{"compound": "AgBi2F12", "space_group": "P-1", "method": "r²SCAN+rVV10", "rms displacement along one axis at 298 K (Ag) [Å]": 0.129, "rms displacement along one axis at 298 K (Bi) [Å]": 0.126, "rms displacement along one axis at 298 K (F) [Å]": 0.164}
{"compound": "Mg2Se3O8", "space_group": "C2/c", "method": "r²SCAN", "rms displacement along one axis at 298 K (Mg) [Å]": 0.093, "rms displacement along one axis at 298 K (Se) [Å]": 0.098, "rms displacement along one axis at 298 K (O) [Å]": 0.106}